When GaAlSe3 (space group R32) is calculated with DFT (LDA), the formation energy per atom is -0.6 eV atom⁻¹.